First-principles data

cubic LiZnSb
functional: DFT-HSE06
theoretical Eg: 1.14 eV